Relaxed structures from a DFT study of a free-standing (101) film of 8 cation layers cut from non-polar orthorhombic (Pbcn) HfO2; indexed on a 4.9 × 5.7 × 5.2 Å cell, bare

They can include metastable forms, forms that only their symmetry keeps from distorting, and reference structures, such as a clean host or a free molecule. Many lattices were held, and may come from another functional. Learned potentials proposed many of the starting structures, and made any amorphous part.

A film (16 Hf and 32 O atoms), relaxed in r2SCAN+rVV10:
48
Lattice="5.7082 0 0 0 7.1478 0 0 0 26.5" pbc="T T F"
O 4.247 0.401 7.019
O 4.247 3.975 7.019
O 1.037 0.401 7.058
O 1.037 3.975 7.058
Hf 5.368 2.188 7.463
Hf 5.368 5.762 7.464
Hf 2.588 0.401 8.375
Hf 2.588 3.975 8.375
O 3.703 2.188 8.673
O 3.703 5.762 8.674
O 1.077 2.188 8.908
O 1.077 5.762 8.908
O 2.386 0.401 10.488
O 2.386 3.975 10.488
O 5.475 0.401 10.696
O 5.475 3.975 10.696
Hf 0.801 2.188 10.963
Hf 0.801 5.762 10.963
Hf 3.788 0.401 11.992
Hf 3.788 3.975 11.992
O 4.825 2.188 12.26
O 4.825 5.762 12.26
O 2.218 2.188 12.437
O 2.218 5.762 12.437
O 3.491 0.401 14.063
O 3.491 3.975 14.063
O 0.885 0.401 14.24
O 0.885 3.975 14.24
Hf 1.922 2.188 14.508
Hf 1.922 5.762 14.508
Hf 4.909 0.401 15.537
Hf 4.909 3.975 15.537
O 0.235 2.188 15.804
O 0.235 5.762 15.804
O 3.324 2.188 16.012
O 3.324 5.762 16.012
O 4.633 0.401 17.592
O 4.633 3.974 17.592
O 2.007 0.401 17.826
O 2.007 3.975 17.826
Hf 3.122 2.188 18.125
Hf 3.122 5.762 18.126
Hf 0.342 0.401 19.036
Hf 0.342 3.975 19.036
O 4.673 2.188 19.443
O 4.673 5.762 19.443
O 1.463 2.188 19.481
O 1.463 5.762 19.481
